DFT results

We ran r2SCAN ΔSCF on r2SCAN+rVV10 geometries on a C atom (in a molecule with no bond to the surface; bonded to H and 2 C; one of 5 alike) of intact adsorbed PhSH on amorphous SiO₂ bearing 4.1 silicon-bound CH₃ groups per square nanometer (adsorption density 0.69 nm⁻²) (remark: its lab check passed, but had no case like this; one small patch, and a learned potential made the glass) and found that its binding energy Eb of the carbon 1s level with respect to the vacuum level of the surface without adsorbates (calibrated to one measured line) is 289.15 eV.